First-principles data

1. 3C-silicon carbide (F-43m, #216), W_Si, charge state +1, 1 unpaired electron, free-carrier scattering neglected: r2SCAN + T-matrix and Boltzmann transport (remark: this method missed its lab check on dopants that give free carriers; the defect's scattering is probably a little low; leaves out scattering by the defect's spin or reorientation; rough, as it's largely extrapolated to long waves; the force constants are rough) 300 K lattice thermal conductivity at a defect density of 1E21 cm-3 41.9 W/m·K